Simulation summary

crystal & symmetry & theory & magnetization M [μB per atom] \\
\hline
Zr$_2$MoO$_4$(PO$_4$)$_2$ & #60 & r2SCAN & 0.00 \\
NaZnP & #129 & r2SCAN+rVV10 & 0.00 \\
BaSbH & #11 & r2SCAN & 0.00 \\
La$_3$CuCl$_3$ & #221 & r2SCAN+rVV10 & 0.00 \\
MgCN$_2$ & #194 & HSE06 & 0.00 \\
ThNiSi & I41md & r2SCAN & 0.00 \\
MgMo3N4 & R-3m & r2SCAN & 0.00 \\
Ta$_3$Ga$_2$ & #127 & r2SCAN+rVV10 & 0.00 \\